According to DFT-PBE, a two-dimensional crystal of Cu2MnBr6 (+3% biaxial strain in its plane) has an ionization energy of 6.13 eV.
At the PBE+D3(BJ) level, BiSbSeTe2 [R3m] (+1.2% uniaxial strain along [0001]) shows an E_strained − E_unstrained of 0.379 meV/atom and an applied uniaxial stress (σ > 0 for tension) of 0.409 GPa.
According to DFT (r2SCAN), a two-dimensional crystal of HfTiSe2Te2 (remark: doubtful) has an electron work function of 4.97 eV.
According to MACE-MPA-0 (machine-learned potential), ZrSiSe (zirconium silicon selenide) [P4/nmm] (on the lattice of ZrSiS) has a shear modulus (VRH average) of 117.4 GPa, an E_VRH of 296.8 GPa, an elastic constant C11 of 352.7 GPa, an elastic constant C12 of 162.8 GPa, an elastic constant C13 of 133.7 GPa and an elastic constant C33 of 327.6 GPa.
According to rev-vdW-DF2, ScGe2SbTe5 [P3m1] (-2% biaxial strain in the (0001) plane) has a lattice parameter along the a axis of 4.131 Å, a unit-cell parameter c of 17.32 Å, a mass per unit volume of 6.162 g/cc, a ⟨d_NN⟩ of 2.909 Å, a shortest Sb–neighbor distance in the first coordination shell of 2.955 Å and a largest Sb–ligand distance in the first coordination shell of 3.264 Å.
At the DFT (r2SCAN) level, In2Ga2SeTe3 [Pmm2] (at 4.5 GPa) shows a theoretical band gap E_g of 0.00 eV.
According to MACE-MPA-0 (machine-learned potential), FePd (iron palladium) [R-3m] (-1% biaxial strain in the (0001) plane) has an atomic volume of 13.9 A^3/atom.
At the PBE+D3(BJ) level, AlVO2Se2 [P-6m2] (at 4 GPa) shows a largest local spin magnetic moment μ_spin of 0.342 μ_B.